Computed values

PBE gives Pd a lattice parameter a of 3.941 Å, a theoretical density of 11.54 g/cm^3 and a mean nearest-neighbour distance of 2.787 Å. Experiment gives Pd (Fm-3m) a = 3.89 Å (native mineral) and a density of 12 g/cm³ (at STP).

PBEsol predicts that Sn2AuPd2Ag in P3m1 has a lattice parameter a of 4.594 Å, a lattice constant c of 5.771 Å, a theoretical density of 11.89 g/cm^3 and a mean nearest-neighbour distance of 2.783 Å.